Computed values

MgAl$_{2}$S$_{2}$Se$_{2}$ (No. 166) / SCAN / reciprocal of the direction-averaged inverse hole effective mass 1.031 m_e
ordered GaTe$_{0.25}$Se$_{0.75}$ (No. 156), uniaxial [1$\bar{1}$00] strain of +1.5% / PBE+D4 (remark: doubtful: the gap is so narrow that the bands may be inverted) / reciprocal of the direction-averaged inverse hole effective mass 0.109 m_e
Sr3CdNb2O9 (P-3m1) / r2SCAN+rVV10 (remark: doubtful) / reciprocal of the direction-averaged inverse hole effective mass 0.817 m_e
alpha-calcium pentafluoroaluminate, [001], [010] shear strain component = +4.5% / GGA-PBE (remark: doubtful) / reciprocal of the direction-averaged inverse hole effective mass 5.234 m_e
ordered Hf$_{0.5}$Ti$_{0.5}$O$_{2}$ (No. 11) / GGA-PBEsol (remark: doubtful) / reciprocal of the direction-averaged inverse hole effective mass 1.575 m_e
cubic perovskite cesium lead iodide / PW91 / reciprocal of the direction-averaged inverse hole effective mass 0.159 m_e
Li$_{6}$TeO$_{6}$ (lithium orthotellurate) (No. 148), biaxially strained by +3.6% in the (0001) plane, cell otherwise fixed / GLLB-SC (remark: doubtful) / reciprocal of the direction-averaged inverse hole effective mass 6.569 m_e
Hf$_{3}$Zr$_{3}$N$_{4}$O$_{6}$ (No. 8), [001], [100] shear strain component = +1.5% / GGA-PBEsol (remark: doubtful) / reciprocal of the direction-averaged inverse hole effective mass 1.353 m_e
Ga$_{4}$Al$_{4}$P$_{7}$As (No. 156) / PBE+D3(BJ) / reciprocal of the direction-averaged inverse hole effective mass 0.293 m_e
sillimanite (Al$_{2}$SiO$_{5}$) / GGA-PBEsol / reciprocal of the direction-averaged inverse hole effective mass 2.422 m_e
BaSrHfTiO$_{6}$ (No. 216) / GGA-PBE (remark: doubtful) / reciprocal of the direction-averaged inverse hole effective mass 1.215 m_e
WAs$_{2}$O$_{7}$ (No. 14), biaxial ε$_{∥}$ = +2.4%, (010) plane / GGA-PBE (remark: doubtful) / reciprocal of the direction-averaged inverse hole effective mass 3.089 m_e
WMo3S6Se2 (Cm), at 1.5 GPa / r2SCAN+D3(BJ) / reciprocal of the direction-averaged inverse hole effective mass 0.709 m_e
CdZnSn$_{2}$O$_{6}$ (No. 146) / vdW-DF-cx / reciprocal of the direction-averaged inverse hole effective mass 2.597 m_e
LaB$_{2}$O$_{4}$Cl (No. 2), at 4 gigapascals / GGA-PBEsol (remark: doubtful) / reciprocal of the direction-averaged inverse hole effective mass 1.941 m_e
HfSiC$_{2}$ (No. 160) / GGA-PBE (remark: doubtful) / reciprocal of the direction-averaged inverse hole effective mass 1.163 m_e